Calculated properties

Compound & Space group & Theory & E$_{f}$ [eV atom⁻¹] \\
\hline
AlCo$_{2}$Si$_{2}$ & No. 164 & DFT (r2SCAN) & -0.45 \\
HfScC$_{2}$N$_{5}$ & No. 63 & r²SCAN+rVV10 & -0.95 \\
RuSi$_{3}$ & No. 15 & DFT (r2SCAN) & -0.35 \\
Zr5GaBi & Pm & DFT (r2SCAN) & -0.41 \\
Zr$_{2}$O$_{6}$C & No. 14 & r²SCAN+rVV10 & -3.00 \\
YGe$_{3}$N$_{3}$ & No. 14 & DFT (r2SCAN) & -0.57 \\
MgRu3Sb3 & P61 & r²SCAN+rVV10 & -0.22 \\
NbBiSe$_{4}$ & No. 143 & r²SCAN+rVV10 & -0.67 \\
TiMn$_{3}$N$_{3}$ & No. 10 & DFT (r2SCAN) & -0.91 \\
GaZn$_{3}$N$_{3}$ & No. 62 & DFT (r2SCAN) & -0.17 \\
NbNiYO$_{5}$ & No. 2 & r²SCAN+U & -2.91 \\
WTiB$_{2}$ & No. 109 & DFT (r2SCAN) & -0.81 \\
GaHfN & P3m1 & DFT (r2SCAN) & -1.13 \\
Ga2CrO5 & Pnnm & r²SCAN+U & -2.04 \\
TiGaO$_{3}$ & No. 61 & r²SCAN+U & -2.70 \\
zircon gadolinium vanadate & - & DFT (r2SCAN) & -3.25 \\